According to rev-vdW-DF2, the band of the Ge-H stretch of GeH bonded to Ge and two Si (one mode per cell) at the reacting site before the step O-H* + MoO2Cl2 → O-MoO2Cl* + HCl on Si0.5Ge0.5(100), with OH on each dimer's Si and H on its Ge, on alternate sides of the row (1.2 nm² supercell) (remark: one random arrangement of the alloy) has a harmonic wavenumber of 1948 cm-1. According to r2SCAN-D4//ωB97X-D3(BJ), the gas-phase dissociation Mg(EtCp)F → Mg(EtCp) + F (remark: not checked against measurements) has a bond dissociation energy at 0 K of 5.99 eV. According to LDA, wurtzite GaN with Ca on 16.7% of the cation sites and Hf on 16.7% of the cation sites ((0001) film at +2% biaxial strain, one quasi-random Ga32Ca8Hf8N48 cell, uniform polarization reversal through the layered hexagonal structure) (remark: not checked against measurements) has a switching barrier of 235.5 meV per formula unit, an energy of the reversed state relative to the start, with the dopants left in place of -2.9 meV per formula unit and a spontaneous polarization (half the charge switched along c) of 105.4 μC/cm². According to harmonic transition-state theory on rev-vdW-DF2, loss of the acetylacetonate ligand from Al(acac)(CH3)* giving Al(CH3)* + acac* on Ru(10-11) (acac: acetylacetonate) (remark: this method missed its lab check on barriers; the barrier may be too low, as DFT didn't follow the whole path) has a log10 of the forward rate constant in s⁻¹ (200 °C) of 2.5, a log10 of the forward rate constant in s⁻¹ (300 °C) of 4.5, a log10 of the forward rate constant in s⁻¹ (400 °C) of 5.9 and a log10 of the backward rate constant in s⁻¹ (300 °C, per site at unit coverages) of 6.0. According to PBEsol ΔSCF on HSE06 geometries, a Si atom (bonded to 4 Si at 2.36 to 2.37 Å; 2.5 Å from the defect's centre; 0.7 Å into the Si from the interface) at interstitial H (charge -1; 1.9 Å into the Si from the interface) in a stack of coherently strained Si on Si0.75Ge0.25(001) (remark: atoms' shifts narrowly missed their lab check; one small model of the interface; the frozen core made Si's shifts 12% too large in test molecules) has a core-level Si 2p binding-energy shift (relative to the same atom without the defect) of -0.30 eV, an initial-state part of the Si 2p shift (relative to the same atom without the defect) of -0.30 eV and a final-state (screening) part of the Si 2p shift (relative to the same atom without the defect) of 0.00 eV. At the transition-state theory on r2SCAN+rVV10 level, one adsorbed Ag atom on an Re(0001) substrate (remark: this method missed its lab check on barriers; only a scale, as the barrier is under 3 kT) shows a rate per path of hopping in the easiest direction (250 °C) of 1.1e+11 s⁻¹ and a rate per path of hopping in the easiest direction (400 °C) of 1.9e+11 s⁻¹. According to harmonic transition-state theory on r2SCAN+rVV10//rev-vdW-DF2, SiH2Cl2* → SiHCl2* + H* over Si-terminated TaSi2(10-12) in the presence of 3.9 N(CH3)2 per nm² (1.53 nm² surface supercell) (remark: the same calculation in rev-vdW-DF2 missed its lab check on clean surfaces' barriers; the layer rearranges into a higher form than its reference, and a lower one may exist; the surface itself rearranges; getting through the layer probably has a higher barrier) has a log10 of the backward rate constant in s⁻¹ (300 °C, per site at unit coverages) of 9.6. At the PBEsol on HSE06 geometries level, Se on N's site in beta-Si3N4 (P63/m) (charge -2, spin 1/2, on the N site with 3 Si at a mean 1.74 Å, about C1 symmetry, nucleus: Se with 3 Si at 2.33 to 2.75 Å, part of the defect, 2.33 Å from the atom with the most spin) (remark: this charge is never the stable one) shows a net spin on the atom (in its Voronoi cell) of 0.133 electrons. According to PW6B95-D3(BJ)//ωB97X-D3(BJ), the CpMo(CO)2(allyl) + SiH(CH3)3 → CpMo(CO)2H + Si(CH2CHCH2)(CH3)3 exchange in the gas phase (remark: not checked against measurements) has a reaction enthalpy at 298 K of 143.3 kJ/mol. According to r²SCAN, C_i at the asymmetric Σ27 GB of fcc Ir, (1 -4 1)/(-11 -4 5), θ = 35.4° (MLFF-screened site, rank 3 out of 148 counting from the most stable, areal solute concentration 1.06 atoms/nm²) (remark: not checked against measurements; the solute changed the boundary's structure) has a segregation energy from its most stable site in bulk Ir (negative if bound) of -2.40 eV. At the r²SCAN level, an O atom (bonded to 3 Ga; 3.03 Å from the defect) at an O vacancy (charge 0; the missing O was bonded to 1 In and 2 Ga; nearest metals Ga at 1.5 Å, Ga at 1.7 Å, In at 2.2 Å, Ga at 3.5 Å and Ga at 3.6 Å) in In-Ga-O in the amorphous phase (In:Ga at. ratio 1:5) (remark: not checked against measurements; a learned potential made the glass; with the core hole its sign may differ) shows an initial-state O 1s binding-energy shift (relative to its element's mean in the defect-free film) of 0.39 eV and an initial-state O 1s binding-energy shift (relative to the same atom without the defect) of -0.03 eV. At the optB88-vdW//rev-vdW-DF2 level, the reaction Mo(CH2CHCHCH2)3* → Mo(CH2CHCHCH2)2(CH2CHCHCH)* + H* on Mo(110) precovered with 11.4 H per nm² (1.75 nm² cell) (remark: the same calculation in rev-vdW-DF2 missed its lab check on clean surfaces' barriers; the barrier may be far too high, as the path may not begin at the reactant's lowest pose) shows an activation barrier from the adsorbed reactant of 1.10 eV and an energy of the transition state relative to the gas-phase reactant of -1.62 eV. According to LAK on r2SCAN geometries, an O atom (bonded to 1 In and 3 Zn; 4.00 Å from the defect) at interstitial H (charge +1; as a hydroxyl; nearest metals Zn at 2.4 Å, Zn at 2.5 Å, Zn at 2.6 Å, Zn at 2.7 Å and In at 2.7 Å) in In-Zn-O in the amorphous phase (In:Zn at. ratio 1:2) (remark: such values missed their lab check; a learned potential made the glass) has a quadrupole coupling C_Q of ¹⁷O of -2.75 MHz. According to rev-vdW-DF2, the Al(CH3CH(CH2)CH3)2(Me-amd) adsorbate on the (Al,Ru)-terminated RuAl(110) slab (Me-amd: N,N'-dimethylacetamidinate) has a zero-point energy change on adsorption of -0.08 eV, a net Bader charge on the adsorbate of -0.21 e, a work function change on adsorption (one adsorbate per 1.77 nm²) of -1.08 eV and a highest harmonic wavenumber of the adsorbate of 3071 cm-1. According to DD-r2SCAN, Ir on Ga's site in beta-Ga2O3 (C2/m) (on the Ga site with 6 O neighbours at a mean 2.00 Å, net spin 1 μB at charge +1 and 0 μB at charge 0) (remark: the host also self-traps holes; such values missed their lab check) has an emission width at 0 K (hole capture at charge 0) of 0.53 eV. According to PBE0-D3(BJ) on r2SCAN+rVV10 geometries, the reaction Si-O + H2S → Si-SH + H-O of one molecule with one Si-O bond in fluorosilicate glass (SiOF) with 7% F (modelled as Si36F8O68) (at one 1.63 Å bond picked for a low transition state, with the attacked Si bonded to 4 O, and the leaving O to 2 Si at an angle of 132° to the bond) (remark: the glass is a bond-switching model; the highest of 2 saddles) has a calculated gap of the cell at Γ (at the transition state) of 6.26 eV. According to transition-state theory with Eckart tunneling on PW6B95-D3(BJ)//ωB97X-D3(BJ), the protonolysis reaction Zr(OH)2Cl2(g) + H2O(g) → Zr(OH)3Cl(g) + HCl(g) (remark: the same calculation in ωB97M-V missed its lab check on rates) has a log10 of the rate constant in cm³ molecule⁻¹ s⁻¹ (100 °C, high-pressure limit) of -17.1, a log10 of the rate constant in cm³ molecule⁻¹ s⁻¹ (200 °C, high-pressure limit) of -16.2, a log10 of the rate constant in cm³ molecule⁻¹ s⁻¹ (300 °C, high-pressure limit) of -15.7 and a log10 of the rate constant in cm³ molecule⁻¹ s⁻¹ (400 °C, high-pressure limit) of -15.2. At the r²SCAN level, an In atom (bonded to 5 O and 1 H; to 6 O without the defect; 1.97 Å from the defect) at an O vacancy holding one H (charge -1; as H on metal; the missing O was bonded to 4 In; nearest metals In at 2.0 Å, In at 2.2 Å, In at 2.3 Å, In at 2.4 Å and Zn at 3.3 Å) in amorphous In-Zn oxide (In:Zn = 5:1) (remark: such values missed their lab check, which had only other elements; a learned potential made the glass; it may ionize in a larger cell; metals trap two of the electrons, and in HSE06 such forms are almost never as stable as charge +1) shows a quadrupole coupling C_Q of ¹¹⁵In of -107 MHz and a field-gradient asymmetry η of 0.74. According to r²SCAN, the B-Y pair (B_Al–Y_Al) in wurtzite aluminum nitride (P63mc) (charge 0, Cs symmetry, atom: the defect's B, with 3 N as neighbours) has an on-site force constant (stiffest axis, with all other atoms held) of 32.8 eV/Å², an on-site force constant (middle axis, with all other atoms held) of 25.2 eV/Å² and an on-site force constant (softest axis, with all other atoms held) of 12.9 eV/Å². According to rev-vdW-DF2, the band of the Si-H stretch of SiH2 bonded to C and Cl (2 modes per cell) at the reacting site after the step SiH2Cl2(g) → SiH2Cl* + Cl* (at the two atoms of one dimer (bare Si and bare C)) on otherwise H-terminated Si(001)-2×1 (2.4 nm² supercell) (remark: not checked against measurements; the product may have lower forms) has an infrared intensity (per cell, field normal to the surface) of 4.3 km/mol. According to GGA-PBEsol, the band of the symmetric C-H stretch of CH2 bonded to C and Ru (2 modes per cell) at the reacting site after the step O-H* + Ru(EtCp)(dmpd) → O-Ru(dmpd)* + EtCpH (dmpd = 2,4-dimethylpentadienyl) on hydroxylated α-cristobalite SiO2(101) (single silanols, 4.9 OH/nm²) (1.6 nm² supercell) (remark: not checked against measurements; the product may have lower forms) has an infrared intensity (per cell, field normal to the surface) of 1.0 km/mol. According to r2SCAN ΔSCF, the Mg-S pair (Mg_Ga–S_N) in wurtzite gallium nitride (charge 0, atom: Ga with 3 N at 1.91 to 1.92 Å and 1 S at 2.23 Å, 2.2 Å from the defect) (remark: such values missed their lab check, which had only other elements) has a core-level Ga 2p binding-energy shift (relative to the perfect crystal) of 0.34 eV, an initial-state part of the Ga 2p shift (relative to the perfect crystal) of 0.45 eV and a final-state (screening) part of the Ga 2p shift (relative to the perfect crystal) of -0.11 eV. According to r²SCAN, an O atom (bonded to 4 In; 3.31 Å from the defect) at an O vacancy holding one H (charge +1; as H on metal; the missing O was bonded to 4 In; nearest metals In at 2.1 Å, In at 2.2 Å, In at 2.6 Å, In at 2.6 Å and In at 3.7 Å) in amorphous In-Ga-Zn-O (In:Ga:Zn = 3:1:1) (remark: not checked against measurements; a learned potential made the glass; without the cell's charged background, about 0.2 eV higher per unit of positive charge; with the core hole its sign may differ) has an initial-state O 1s binding-energy shift (relative to its element's mean in the defect-free film) of -0.23 eV and an initial-state O 1s binding-energy shift (relative to the same atom without the defect) of -0.12 eV. According to BEEF-vdW on rev-vdW-DF2 geometries, an ordered monolayer of the carboxylic acid C13H26O2 (R-COOH → RCOO* + ½ H2, R = dodecyl) on bare Pt(111) (remark: this kind of calculation missed its lab check) has a packing density with the lowest energy per molecule (out of 3.75, 4.28 and 5) of 4.28 molecules/nm². According to optB88-vdW on rev-vdW-DF2 geometries, an ordered monolayer of the phosphonic acid C7H9O3P (R-PO(OH)2 → RPO3H* + H*, R = benzyl, H* on a surface anion) on rutile TiO2, clean (110) surface (remark: this kind of calculation missed its lab check; sensitive to the slab's thickness; at one density or more, not every molecule is bonded to the surface; at one density or more, protons moved, so the layer isn't quite the equation's product) has a packing density with the lowest energy per molecule (out of 2.61, 3.49 and 5.23) of 2.61 molecules/nm². At the r2SCAN-D4/SMD//B3LYP-D4 level, P–O scission by HF(aq) in PO(OH)2-OSi(OH)3 (PSG cluster model) (3 additional explicit water molecules, 1 M etchant, associative mechanism) (remark: this method missed its lab check; the change with temperature is unreliable) shows a log10 of the Eyring rate per bond in s⁻¹ (80 °C, 1 mol/L of etchant) of -4.0. According to DD-PBE0 on HSE06 geometries, the La-Ta pair (La_Zr–Ta_Zr) in m-zirconia (charge -1, spin 1/2, about C1 symmetry, nucleus: La with 7 O at 2.27 to 2.46 Å, part of the defect, 3.38 Å from the atom with the most spin) has a net spin on the atom (in its Voronoi cell) of 0.002 electrons. At the optB88-vdW//rev-vdW-DF2 level, atomic I adsorbed on Si-terminated tetragonal MoSi2(112) precovered with 3.6 (Cp) per nm² (1.65 nm² surface supercell) (remark: the same calculation in rev-vdW-DF2 missed its lab check on clean surfaces; the search may have missed a lower arrangement of the layer; the clean surface's cell may differ in width) shows a change in adsorption energy from the clean surface (positive if weaker) of 0.56 eV. At the HSE06 on r2SCAN geometries level, a Zn atom (bonded to 4 O; 3.66 Å from the defect) at an O vacancy holding one H (charge +1; as H on metal; the missing O was bonded to 3 In and 1 Zn; nearest metals Zn at 2.0 Å, In at 2.3 Å, In at 2.4 Å, In at 2.8 Å and In at 2.8 Å) in amorphous In-Ga-Zn-O (In:Ga:Zn = 5:1:6) (remark: such values missed their lab check; a learned potential made the glass; the sign means little, as η is near 1) shows a quadrupole coupling C_Q of ⁶⁷Zn of -18.0 MHz. According to r2SCAN on HSE06 geometries, F on O's site next to F on O's site in cubic Y2O3 (Ia-3) (charge +1, spin 1/2, about C1 symmetry, nucleus: F with 4 Y at 2.28 to 2.49 Å, part of the defect, 2.32 Å from the atom with the most spin) (remark: this charge is never the stable one) has a net spin on the atom (in its Voronoi cell) of 0.091 electrons. At the r²SCAN level, disilicon dinitride oxide (Cmc21) (sinoite, cell setting a > b > c, stretched along [001] with the remaining stresses relaxed) shows a true tensile stress (at 15% tensile strain) of 43.4 GPa, a true tensile stress (at 17.5% tensile strain) of 47.3 GPa, a true tensile stress (at 20% tensile strain) of 48.8 GPa, a true tensile stress (at 22.5% tensile strain) of 47.9 GPa and a true tensile stress (at 25% tensile strain) of 44.3 GPa. According to optB88-vdW//rev-vdW-DF2, the reaction ScCp2Cl* → Sc(cyclo[CCHCHCHCH])CpCl* + H* on Al/Sc-terminated Al3Sc(111) precovered with 5.4 C2H5 per nm² (2.03 nm² surface supercell) (remark: the same calculation in rev-vdW-DF2 missed its lab check on clean surfaces' barriers; the barrier may be too high, as the path starts above the reactants' lowest state; it binds differently on the clean surface) has an energy of the transition state less that on the clean surface, both relative to the gas of 2.01 eV.